Calculated properties

monoclinic YMo4N5 (C2/m) by r2SCAN meta-GGA => calculated band gap E_g 0.00 eV
monoclinic NaMo(PO4)F (C2/c) by r2SCAN meta-GGA => calculated band gap E_g 2.42 eV
hexagonal Th2IrTe (P63/mmc) by r2SCAN+rVV10 => calculated band gap E_g 0.00 eV
TiMoRe2 (Fm-3m) by r2SCAN meta-GGA => calculated band gap E_g 0.00 eV
triclinic Tc2As3 (P-1) by HSE06 hybrid DFT => calculated band gap E_g 0.00 eV
orthorhombic Dy2MgS4 (Pbam) by HSE06 hybrid DFT (remark: 4f levels left out) => calculated band gap E_g 1.95 eV [expt.: Dy2MgS4 (monoclinic): band gap 2.38 eV (single crystal)]
orthorhombic CaLaSc2Ta4O12 (Pmmm) by r2SCANh => calculated band gap E_g 0.94 eV
BaSc2ZrO6 (C2/m) by HSE06 hybrid DFT => calculated band gap E_g 5.60 eV
tetragonal ordered Mg0.4Cd0.6GeP2 (I-4) by HSE06 hybrid DFT => calculated band gap E_g 2.10 eV
Li2MoTcO6 (R3) by r2SCAN+U => calculated band gap E_g 0.84 eV
CuMg3O4 (Cmmm) by r2SCAN+U => calculated band gap E_g 1.97 eV
orthorhombic BrF5 (Pnma) by r2SCAN+rVV10 => calculated band gap E_g 4.19 eV
tetragonal Ba3GeSe5 (I4/mcm) by r2SCAN meta-GGA => calculated band gap E_g 1.27 eV
monoclinic Zr5Se8 (Cm) by HSE06 hybrid DFT => calculated band gap E_g 0.00 eV
Ge5Se4S (C2/m) by HSE06+D3 => calculated band gap E_g 0.00 eV
rhombohedral BaGe2NbN5 (R3m) by r2SCAN+rVV10 => calculated band gap E_g 1.14 eV